rev-vdW-DF2 gives solid-phase Fe(CO)₅ (molecular crystal, space group C2/c, Z = 2 in the primitive cell) a d_avg(Fe–C) of 1.793 Å, a shortest non-bonded O...C distance between molecules of 3.22 Å, a shortest intermolecular O···O distance of 3.13 Å, a shortest intermolecular C···C distance of 3.77 Å and a shortest non-bonded Fe...O distance between molecules of 3.77 Å.
rev-vdW-DF2 gives solid-phase Fe(PH₃)(CO)₄ (molecular crystal, space group Cc, 2 formula units per primitive cell) a d_avg(Fe–C) of 1.775 Å, a d_avg(Fe–P) of 2.229 Å, a shortest non-bonded C...H distance between molecules of 2.69 Å, a shortest non-bonded P...O distance between molecules of 3.31 Å, a shortest non-bonded O...H distance between molecules of 2.65 Å and a shortest non-bonded Fe...O distance between molecules of 3.95 Å.